Computed values

When the reaction [C2H5O]* + Mo(CO)6 → [C2H5O]Mo(CO)5* + CO at a full inhibitor layer of ethanol (bound by EtOH → C2H5O* + ½ H2; 6.7 per nm²) on bare W(110) (1.48 nm² cell) is calculated with r2SCAN+rVV10 (remark: not checked against measurements; from a constrained structure, not a true saddle), the transition-state energy (relative to the separated reactants) is 4.35 eV and the activation barrier (from the adsorbed state) is 4.77 eV. When the reaction Si-O + HF → Si-F + H-O of one molecule with one Si-O bond in amorphous SiO2 of low density (at one 1.61 Å bond picked as typical, with the attacked Si bonded to 4 O, and the leaving O to 2 Si at an angle of 146° to the bond) is calculated with r2SCAN on r2SCAN+rVV10 geometries (remark: barely checked against measurements; the glass is a bond-switching model; probably about 0.2 eV too low, to judge by coupled cluster on molecules; the attacked bond doesn't fully break), the transition-state energy (relative to the free gas and the empty glass) is 1.05 eV and the activation barrier (from the molecule's lowest state beside the bond) is 1.31 eV. When the reaction O-H* + MoCl5 → O-MoCl4* + HCl at a full inhibitor layer of ethanol (bound by EtOH + OH* → C2H5O* + H2O; 5.4 per nm²), less one molecule per cell, on amorphous Al2O3 with 7.2 OH per nm² (1.11 nm² cell) is calculated with HSE06-D3(BJ)//r2SCAN+rVV10 (remark: not checked against measurements; from a constrained structure, not a true saddle; one patch of a glass that a learned potential made; the slab has a lower form), the transition-state energy (relative to the separated reactants) is 0.87 eV, the activation barrier (from the adsorbed state) is 1.83 eV and the shift of the transition-state energy by the inhibitor (inhibited less uninhibited surface, each at its best site) is 2.31 eV. When the reaction O-H* + MoCl5 → O-MoCl4* + HCl on TiN(111) ending in a complete oxygen layer at the would-be nitrogen sites, with every third O atom bonded to H (lateral cell area: 0.93 nm²) is calculated with RPBE//r2SCAN+rVV10 (remark: r2SCAN+rVV10 missed its lab check on barriers; the saddle may be that of another motion), the transition-state energy (relative to the separated reactants) is 0.00 eV. We ran rev-vdW-DF2//r2SCAN+rVV10 on the reaction HfCl4 → HfCl3* + Cl* at a full inhibitor layer of thiophene (bound by thiophene → C4H4S*; 2.5 per nm²) on clean Ru(0001) surface (lateral cell area: 1.57 nm²) (remark: not checked against measurements; an unconfirmed saddle) and found that its transition-state energy (relative to the separated reactants) is -0.68 eV, its activation barrier (from the adsorbed state) is 0.15 eV and its shift of the transition-state energy by the inhibitor (inhibited less uninhibited surface, each at its best site) is 1.65 eV. We ran rev-vdW-DF2//r2SCAN+rVV10 on the reaction [C4H10O3P]* + Mo(PhEt)2 → [C4H10O3P]Mo(PhEt)* + PhEt (Mo(PhEt)2 = bis(ethylbenzene)molybdenum) at a full inhibitor layer of butylphosphonic acid (bound by BuPO3H2 → PC4H10O3* + ½ H2; 5.9 per nm²) on clean Mo(110) surface (lateral cell area: 1.54 nm²) (remark: not checked against measurements; a structure isn't fully relaxed; from a constrained structure, not a true saddle) and found that its transition-state energy (relative to the separated reactants) is 7.24 eV and its activation barrier (from the adsorbed state) is 7.67 eV. We ran r2SCAN+rVV10 on the reaction [C6H6N]* + CoCp2 → C5H5* + [C6H6N]Co(C5H5) (CoCp2 = bis(cyclopentadienyl)cobalt) at a full inhibitor layer of aniline (bound by aniline → C6H6N* + ½ H2; 5.4 per nm²) on clean Cu(111) surface (lateral cell area: 1.48 nm²) (remark: not checked against measurements; a surface atom is drawn up, over an unknown barrier; an inhibitor lifts off the surface, over an unknown barrier; from a constrained structure, not a true saddle) and found that its transition-state energy (relative to the separated reactants) is 2.40 eV and its activation barrier (from the adsorbed state) is 2.98 eV. When the reaction [C4H10O3Si]H* + HfCp(NMe2)3 → [C4H10O3Si]Hf(C5H5)(NMe2)2* + HNMe2 (HfCp(NMe2)3 = (cyclopentadienyl)tris(dimethylamido)hafnium) at a full inhibitor layer of butyltrihydroxysilane (bound by Si(nBu)(OH)3 + OH* → SiC4H11O3* + H2O; 4.2 per nm²) on a-HfO2 with a surface OH coverage of 6.7 per nm² (lateral cell area: 1.19 nm²) is calculated with HSE06-D3(BJ)//r2SCAN+rVV10 (remark: not checked against measurements; from a constrained structure, not a true saddle; one patch of a glass that a learned potential made; the reference layer relaxed to a lower form), the transition-state energy (relative to the separated reactants) is -0.16 eV and the activation barrier (from the adsorbed state) is 0.61 eV.